Cl3O10Se2Tb5 (space group C2/m) by r²SCAN -> isochoric specific heat at 298 K 0.334 J/(g K)